Within PBEsol, the Ti₄CoBi₂(101) surface (space group No. 140) (film 10.9 angstroms in thickness) is found to have an E_surf of 1.72 J m-2.
A P-on-Se substitution (site 2 of 2) in CdZnSeTe (space group No. 24) (on 1 of 8 sublattice sites) was studied in HSE06 (remark: doubtful: it includes the strain energy of another functional's geometry), where its substitution energy equals 2.31 eV.
Within HSE06, the Mg₃La₃PdAu₂(10-10) surface (space group No. 189) (film 6.7 angstroms in thickness) is found to have a WF of 2.74 eV.
Within PET-MAD-S 1.6+D3(BJ) (machine-learned potential), FrSnAs (space group No. 186) is found to have a ΔEf of -0.45 eV per atom.
A neutral O interstitial in Rb2TiBr6 (space group Fm-3m) (36-atom cell) was studied in DD-RSH-CAM, where its computed maximum gap around the Fermi energy equals 4.087 eV and its computed E_LUMO − E_HOMO equals 4.087 eV.
Within r2SCAN, Fe₄PdNi₇ (space group No. 2) is found to have a DOS within ~0.4 eV of EF of 0.781 states/eV per atom, a spin polarisation in the vicinity of the Fermi level of -63.89 % and a maximum local spin moment of 3.100 Bohr magnetons.
the Mg₃Zn₂Sn(110) surface (space group No. 123) (film 11.7 angstroms in thickness) was studied in BEEF-vdW, where its DOS within ~0.2 eV of EF equals 0.386 states/eV per atom.
Within HSE06, a Pb-on-In substitution (site 1 of 3) in In₆GaAs₇ (space group No. 119) (on 1 of 12 sublattice sites) is found to have a substitution energy of 1.48 eV.